Calculated properties

Within r2SCAN meta-GGA, HfZn₃ (P6₃/mmc) is found to have an electron occupation of the 5d subshell per hafnium atom of 4.1, a Hf 5d-band center vs. EF (occupied states) of -2.19 eV, an electron occupation of the 3d subshell per zinc atom of 9.9 and a Zn 3d-band center vs. EF (occupied states) of -7.59 eV.

Within r²SCAN+rVV10, Ba2UNpS6 (P21/c) is found to have an electron occupation of the 5p subshell per barium atom of 6.0, a centroid of the occupied Ba 5p PDOS (E_VBM = 0) of -13.17 eV, an electron occupation of the 6d subshell per uranium atom of 2.7, an electron occupation of the 5f subshell per uranium atom of 2.8, a centroid of the occupied U 5f PDOS (E_VBM = 0) of -1.67 eV and an electron occupation of the 6d subshell per neptunium atom of 2.1.

ZrNi₅Al₂ (I4/mmm) was studied in r2SCAN meta-GGA, where its electron occupation of the 4d subshell per zirconium atom equals 3.2, its Zr 4d-band center vs. EF (occupied states) equals -3.20 eV, its electron occupation of the 3d subshell per nickel atom equals 8.9, its Ni 3d-band center vs. EF (occupied states) equals -2.33 eV, its electron occupation of the 3p subshell per aluminum atom equals 2.5 and its Al 3p-band center vs. EF (occupied states) equals -4.57 eV.

Within r2SCAN meta-GGA, ZrPt₆Cd (P4/mmm) is found to have an electron occupation of the 4d subshell per zirconium atom of 2.9, a Zr 4d-band center vs. EF (occupied states) of -3.55 eV, an electron occupation of the 5d subshell per platinum atom of 9.0, a Pt 5d-band center vs. EF (occupied states) of -3.23 eV, an electron occupation of the 4d subshell per cadmium atom of 10 and a Cd 4d-band center vs. EF (occupied states) of -8.75 eV.

La₂FeB₁₀ (Pbam) was studied in r2SCAN meta-GGA, where its electron occupation of the 5d subshell per lanthanum atom equals 1.8, its La 5d-band center vs. EF (occupied states) equals -4.21 eV, its electron occupation of the 4f subshell per lanthanum atom equals 0.2, its La 4f-band center vs. EF (occupied states) equals -2.57 eV, its electron occupation of the 3d subshell per iron atom equals 6.7 and its Fe 3d-band center vs. EF (occupied states) equals -2.33 eV.

Within r2SCAN meta-GGA, Y₃Ga₂Al₃ (Cmcm) is found to have an electron occupation of the 4d subshell per yttrium atom of 2.1, an Y 4d-band center vs. EF (occupied states) of -1.87 eV, an electron occupation of the 4s subshell per gallium atom of 1.0, a Ga 4s-band center vs. EF (occupied states) of -7.04 eV, an electron occupation of the 4p subshell per gallium atom of 2.4 and a Ga 4p-band center vs. EF (occupied states) of -2.89 eV.

Sr₆RhAu₂N (P2₁/c) was studied in r2SCAN meta-GGA, where its electron occupation of the 4d subshell per rhodium atom equals 9.2, its Rh 4d-band center vs. EF (occupied states) equals -1.44 eV, its electron occupation of the 5d subshell per gold atom equals 9.9, its Au 5d-band center vs. EF (occupied states) equals -4.63 eV, its electron occupation of the 2p subshell per nitrogen atom equals 4.8 and its N 2p-band center vs. EF (occupied states) equals -1.82 eV.

Within r2SCAN meta-GGA, Y₂BiTeO₈ (Cmmm) is found to have an electron occupation of the 5s subshell per tellurium atom of 0.7, a Te 5s-band center vs. EF (occupied states) of -10.15 eV, an electron occupation of the 5p subshell per tellurium atom of 1.2, a Te 5p-band center vs. EF (occupied states) of -6.12 eV, an electron occupation of the 2p subshell per oxygen atom of 5.0 and an O 2p-band center vs. EF (occupied states) of -3.00 eV.

Within r2SCAN meta-GGA, Mn4Ni2GeSi (P-4m2) is found to have an electron occupation of the 3d subshell per manganese atom of 5.7, a Mn 3d-band center vs. EF (occupied states) of -3.30 eV, an electron occupation of the 3d subshell per nickel atom of 8.9, a Ni 3d-band center vs. EF (occupied states) of -2.31 eV, an electron occupation of the 4s subshell per germanium atom of 1.5 and a Ge 4s-band center vs. EF (occupied states) of -9.96 eV.

Y₅In (Cm) was studied in r2SCAN meta-GGA, where its electron occupation of the 4d subshell per yttrium atom equals 2.0, its Y 4d-band center vs. EF (occupied states) equals -1.01 eV, its electron occupation of the 5s subshell per indium atom equals 1.2, its In 5s-band center vs. EF (occupied states) equals -5.58 eV, its electron occupation of the 5p subshell per indium atom equals 2.4 and its In 5p-band center vs. EF (occupied states) equals -1.76 eV.

Within r²SCAN+rVV10, CaInSe₂ (P4/mmm) is found to have an electron occupation of the 5s subshell per indium atom of 1.4, an In 5s-band center vs. EF (occupied states) of -4.76 eV, an electron occupation of the 5p subshell per indium atom of 1.5, an electron occupation of the 4p subshell per selenium atom of 4.9 and a Se 4p-band center vs. EF (occupied states) of -3.39 eV.

Ti3NbMn8 (P3m1) was studied in r2SCAN meta-GGA, where its electron occupation of the 3d subshell per titanium atom equals 2.9, its Ti 3d-band center vs. EF (occupied states) equals -1.54 eV, its electron occupation of the 4d subshell per niobium atom equals 4.5, its Nb 4d-band center vs. EF (occupied states) equals -2.04 eV, its electron occupation of the 3d subshell per manganese atom equals 5.7 and its Mn 3d-band center vs. EF (occupied states) equals -2.80 eV.

Within r²SCAN+rVV10, C₁₆H₁₇NO₅ (P-1) is found to have an electron occupation of the 2p subshell per nitrogen atom of 3.9 and a centroid of the occupied N 2p PDOS (E_VBM = 0) of -7.88 eV.

Within r2SCAN meta-GGA, BaSrTi₂OSe₂F₂ (I4mm) is found to have an electron occupation of the 5p subshell per barium atom of 5.9, a Ba 5p-band center vs. EF (occupied states) of -14.77 eV, an electron occupation of the 3d subshell per titanium atom of 2.7, a Ti 3d-band center vs. EF (occupied states) of -2.24 eV, an electron occupation of the 2p subshell per oxygen atom of 5.0 and an O 2p-band center vs. EF (occupied states) of -6.47 eV.

Within r2SCAN meta-GGA, MnPd₄PtAs (P4/mmm) is found to have an electron occupation of the 4s subshell per arsenic atom of 1.6, an As 4s-band center vs. EF (occupied states) of -12.22 eV, an electron occupation of the 4p subshell per arsenic atom of 3.4 and an As 4p-band center vs. EF (occupied states) of -4.88 eV.

CsYBe₂F₈ (R32) was studied in r2SCAN meta-GGA, where its electron occupation of the 5p subshell per cesium atom equals 5.9, its centroid of the occupied Cs 5p PDOS (E_VBM = 0) equals -3.70 eV, its electron occupation of the 4d subshell per yttrium atom equals 0.9, its centroid of the occupied Y 4d PDOS (E_VBM = 0) equals -2.98 eV, its electron occupation of the 2p subshell per fluorine atom equals 5.6 and its centroid of the occupied F 2p PDOS (E_VBM = 0) equals -1.90 eV.